Compound	Case	Method	Remark	E$_{des}$ of the etch product [eV]
(01$\bar{1}$2) surface of α-AlF$_{3}$ at its hexacoordinate site	reaction Al(dmae)* + 2 F* → Al vacancy + AlF2(dmae)(g) (dmae = 2-dimethylaminoethoxide) at a top Al atom (originally bonded to 6 F), surface unit cell of 1.92 nm²	rev-vdW-DF2//r²SCAN+rVV10	not checked against measurements	4.74
bare bixbyite Sc2O3(111)	reaction Sc(OCH3)3* + 3 H* (on O) → Sc vacancy holding 3 H + Sc(OCH3)3(g) at a top Sc atom (originally bonded to 5 O), 1.67 nm² cell	RPBE//r²SCAN+rVV10	not checked against measurements	3.13
amorphous HfOF2	reaction Hf(NMe2)4* → Hf vacancy + Hf(NMe2)4(g) at a top Hf atom (originally bonded to 6 F), 1.39 nm² cell	RPBE//r²SCAN+rVV10	not checked against measurements; one site of one small amorphous model	-1.86
fluorinated ($\bar{1}$11)-oriented slab of monoclinic ZrO$_{2}$ with 18.0 × 10¹⁴ fluorine atoms per cm²	reaction Zr(OH)4* → Zr vacancy + Zr(OH)4(g) at a top Zr atom (originally bonded to 6 F; already out on the surface, 6.4 Å from its lattice site), with surface reconstruction, 1.33 nm² surface cell	RPBE//r²SCAN+rVV10	not checked against measurements; a state may be metastable; the surface has many rebuilt forms, and lower ones may exist; the surface is metastable, as it has a lower form	1.18